Simulation summary

Quantum ESPRESSO (PBE) predicts that a 20 µm thick 3C-C layer with a doping concentration of 5 × 10¹⁵ cm⁻³ (remark: an upper limit) has a log10 of the tunneling current density at breakdown of -20 A/cm².
VASP (PBE) predicts that a doped Al4As3Sb layer (d = 1.6 µm, N = 1·10¹⁵ cm⁻³) (remark: an upper limit) has a log10 of the tunneling current density at breakdown of -20 A/cm².
VASP (mBJ) predicts that 0.65 µm of GeSi, doped to 1e15 cm⁻³ (remark: an upper limit) has a log10 of the tunneling current density at breakdown of -20 A/cm².
VASP (mBJ) gives a doped Ga4AsP3 layer (d = 1.5 µm, N = 1·10¹⁵ cm⁻³) (remark: an upper limit) a log10 of the tunneling current density at breakdown of -20 A/cm².